K2PdH6 in No. 225 by r2SCAN meta-GGA -> 3p-projected electron count per K site in the occupied bands 6.0, occupied K 3p band centre relative to the VBM -11.65 eV, 4d-projected electron count per Pd site in the occupied bands 9.0, occupied Pd 4d band centre relative to the VBM -2.07 eV, 1s-projected electron count per H site in the occupied bands 1.3, occupied H 1s band centre relative to the VBM -1.19 eV